{"formula": "bare NiSi(010), in the setting Pnma, whose b is the shortest axis", "case": "S atom (in SH; bonded to H, and to Si of the surface) of reacted H2S (split into SH (on Si) and H (on Si)), coverage 0.89 per nm²", "xc": "r2SCAN on r2SCAN+rVV10 geometries", "remark": "the thin slab distorts; the surface is metastable, as it has a lower form; other products may be lower", "ground-state QTAIM charge of S [e]": -0.61, "Bader charge on core-ionised S, counting the hole's positive charge [e]": -0.43, "Bader electrons gained by the adsorbate upon core-hole creation (overestimates the charge transfer)": 0.44}
{"formula": "Mo(110), with half a layer of O in threefold hollows (2×1)", "case": "S atom (bonded to H and C, and to Mo of the surface) of intact adsorbed PhSH, coverage 0.89 per nm²", "xc": "r2SCAN on r2SCAN+rVV10 geometries", "ground-state QTAIM charge of S [e]": 0.00, "Bader charge on core-ionised S, counting the hole's positive charge [e]": -0.14, "Bader electrons gained by the adsorbate upon core-hole creation (overestimates the charge transfer)": 0.56}